Simulation summary

Ru at the Σ9 (221)[1-10] symmetric tilt grain boundary in fcc Cu, most stable site, one solute atom per 0.77 nm² / DFT-r2SCAN / solute-to-nearest-Cu distance for the Ru solute 2.55 Å / Bader partial charge of the Ru impurity atom -0.23 e / Hirshfeld magnetic moment of the Ru solute 0.00 μ_B / Voronoi volume VV of solute Ru 11.9 Å^3